Calculated properties

- gas-phase dissociation InCl3(OMe2) → InCl2(OMe2) + Cl: PBE0-D3(BJ)//ωB97X-D3(BJ) (remark: not checked against measurements) BDE(0 K) 3.89 eV
- the gas-phase dissociation CF3C≡CF → CF3CC + F, parent molecule: tetrafluoropropyne: PBE0-D3(BJ)//ωB97X-D3(BJ) (remark: not checked against measurements) BDE(0 K) 5.73 eV
- gas-phase dissociation SiMe(OEt) → SiMe + OEt: ωB97M-V//ωB97X-D3(BJ) (remark: not checked against measurements; a structure keeps a stray imaginary mode) BDE(0 K) 4.71 eV
- the gas-phase dissociation GeH2(NMe2)2 → GeH(NMe2)2 + H: r2SCAN-D4//ωB97X-D3(BJ) (remark: not checked against measurements) BDE(0 K) 3.20 eV
- dissociation of gaseous Ni(CO)3(NH3) into Ni(CO)2(NH3) and CO: r2SCAN-D4//ωB97X-D3(BJ) (remark: not checked against measurements) BDE(0 K) 1.39 eV
- dissociation of gaseous Ni(PF3)4 into Ni(PF3)3 and PF3: B2GP-PLYP-D3(BJ)//ωB97X-D3(BJ) (remark: not checked against measurements) BDE(0 K) 2.01 eV
- the gas-phase dissociation CCl3I → CCl2I + Cl: CCSD(T)//ωB97X-D3(BJ) (remark: not checked against measurements) BDE(0 K) 2.86 eV
- gas-phase dissociation SnMe2Br2 → SnMe2Br + Br: r2SCAN-D4//ωB97X-D3(BJ) (remark: not checked against measurements) BDE(0 K) 3.44 eV
- gas-phase dissociation ZrCl3(StBu) → ZrCl3 + StBu: B2GP-PLYP-D3(BJ)//ωB97X-D3(BJ) (remark: not checked against measurements) BDE(0 K) 3.79 eV
- gas-phase dissociation SiCl2(NHtBu) → SiCl2 + NHtBu: ωB97M-V//ωB97X-D3(BJ) (remark: not checked against measurements) BDE(0 K) 2.41 eV
- dissociation of gaseous Zn(GeH3)Cl into ZnCl and GeH3: CCSD(T)//ωB97X-D3(BJ) (remark: not checked against measurements) BDE(0 K) 3.05 eV
- the gas-phase dissociation ZnH(hmds) → Zn(hmds) + H, hmds: bis(trimethylsilyl)amido: r2SCAN-D4//ωB97X-D3(BJ) (remark: not checked against measurements) BDE(0 K) 3.43 eV